Simulation summary

Q: What does SevenNet-0 (machine-learned potential) give for Nb2Co2Al [Immm]?
A: The average volume per atom is 14.7 Å³/atom.